Computed values

At the SCAN level, Ca₃NbN₃ (No. 63) (remark: doubtful) shows an electron band mass of 0.79 m₀.